{"compound": "InGaZnO4 in a low-density amorphous state at 4.75 g/cm³", "system": "In atom (bonded to 6 O; 4.00 Å from the defect) at an O vacancy holding one H (charge -1; as H on metal; the missing O was bonded to 1 In, 1 Ga and 2 Zn; nearest metals Zn at 1.7 Å, Ga at 2.0 Å, Zn at 2.3 Å, In at 2.5 Å and Zn at 3.2 Å)", "method": "DFT (r2SCAN)", "remark": "such values missed their lab check, which had only other elements; a learned potential made the glass; it may ionize in a larger cell; metals trap two of the electrons, and in HSE06 such forms are almost never as stable as charge +1", "quadrupole coupling C_Q of ¹¹⁵In [MHz]": -203, "field-gradient asymmetry η": 0.67}